Calculated properties

Task: estimate the PET-OMat-S (machine-learned potential) result for ZrCoCu2 (I4/mmm).
Answer: Voigt–Reuss–Hill shear modulus 48.69 GPa, VRH Young's modulus 131.5 GPa, C11 192.1 GPa, C12 153.8 GPa, C13 105.9 GPa and C33 207.8 GPa

Task: estimate the r2SCAN result for the (110) surface of PuRu (Pm-3m) (14.1 Å film) (remark: doubtful).
Answer: total magnetic moment per atom 2.2 μ_B/atom

Q: What does r2SCAN give for an I_Cl center in a sheet of scandium oxychloride (1 in 8)?
A: The substitution energy is 1.2 eV.

Task: estimate the BEEF-vdW result for YSc4Pd5 (P4/mmm) (remark: doubtful: it includes the strain energy of another functional's geometry).
Answer: ΔE_f -0.9 eV/atom

Task: estimate the HSE06 result for a (010)-oriented surface of Cs2PdAuO4 (Amm2) (10.4 Å film) (remark: doubtful: it includes the strain energy of another functional's geometry).
Answer: specific surface energy 0.1 J m⁻²

Q: What does BEEF-vdW give for a V_Cl^0 center in Ba3SiCl2 (Immm) (30-atom cell, from the pure elements) (remark: doubtful: it includes the strain energy of another functional's geometry)?
A: The E_form is 4.5 eV.

Q: What does PBEsol give for Ge substituting for Ru in RuAl6 (Cmcm) (1 in 4)?
A: The substitution energy is 3.8 eV.

Task: estimate the HSE06 result for a (001)-oriented surface of Ti5MnIr6 (P2/m) (19.8 Å film) (remark: not the ground state).
Answer: density of electronic states g(E) within roughly 0.2 eV on either side of the Fermi level 0.372 states/eV per atom, spin polarisation of the electronic states near the Fermi level -16.57 % and maximum local spin moment 4.206 Bohr magnetons

Q: What does LDA give for TiV3C2P2 (P3m1)?
A: The density of electronic states g(E) within roughly 0.2 eV on either side of the Fermi level is 0.370 states/eV per atom.

Task: estimate the r2SCAN result for Zr2Zn3Sn3 (Pmmm).
Answer: density of electronic states g(E) within roughly 0.4 eV on either side of the Fermi level 0.444 states/eV per atom

Task: estimate the rev-vdW-DF2 result for Ta2WTe3S3 (Cm).
Answer: cell volume per atom 23 A^3/atom

Q: What does HLE17 give for a (110)-oriented surface of NaCuC2 (P4/mmm) (15.8 Å film)?
A: The VBM depth below vacuum is 6.3 eV.

Task: estimate the r2SCAN result for cobalt phosphoselenide (Pca21).
Answer: electron band mass 1.49 mₑ

Q: What does r²SCAN+rVV10 give for a Nb_Hf center (site 2 of 4) in Hf4SnS3Se7 (P3m1) (1 in 12)?
A: The net magnetic moment of the simulation cell (spin only) is 1 Bohr magnetons and the maximum local spin moment is 0.634 Bohr magnetons.

Task: estimate the vdW-DF2 result for Pt12SnPb3 (Im-3m).
Answer: ΔE_f -0.1 eV/atom

Q: What does HISS give for the (110) surface of NbFeIrAl (F-43m) (8.6 Å film) (remark: doubtful: it includes the strain energy of another functional's geometry)?
A: The specific surface energy is 1.5 J m⁻².

Task: estimate the LDA result for a Ca_In^0 center (site 1 of 2) in CaIn2PbBr6 (R3) (30-atom cell, from the pure elements) (remark: doubtful: it includes the strain energy of another functional's geometry).
Answer: E_form -2.3 eV

Q: What does r²SCAN+SOC give for a (0001)-oriented surface of Ti2Pt3Zn2 (R-3m) (19.9 Å film)?
A: The electron work function is 4.5 eV.

Task: estimate the r²SCAN+D3(BJ) result for YHBr2 (R3m).
Answer: a 3.816 angstrom and c-axis length 21.09 angstrom

Task: estimate the PBEsol result for a N_i^0 center in YRh5SnP2 (P4/mmm) (36-atom cell, from the pure elements).
Answer: E_form 0.6 eV

Q: What does PET-OMat-S (machine-learned potential) give for an Au_Ti^0 center in TiPd4Au3 (I4/mmm) (32-atom cell, from the pure elements)?
A: The E_form is 1.9 eV.

Task: estimate the SCAN+rVV10 result for a Lu_Sc center in Mg2Sc3Pd3 (P63/mcm) (1 in 12) (remark: doubtful: it includes the strain energy of another functional's geometry).
Answer: substitution energy 0.0 eV

Task: estimate the r²SCAN+D3(BJ)-ATM result for a Ta_Mo^0 center (next to 3 Mo, 2 Ta and 3 W) in Ta4W3Mo4 (C2/m) (44-atom cell, from the pure elements).
Answer: E_form -0.1 eV

Task: estimate the WC result for Bi substituting for Al (next to 6 Al and 8 Ru) in Ru2Al3 (I4/mmm) (1 in 15) (remark: doubtful: it includes the strain energy of another functional's geometry).
Answer: substitution energy 2.7 eV